{"formula": "intermetallic Ta6Nb5Pt", "sg": "Immm, no. 71", "xc": "r2SCAN", "CIELAB lightness": 81, "a* coordinate in CIELAB color space": 2, "CIELAB yellow-blue coordinate b*": 5, "C* (CIELAB color)": 5}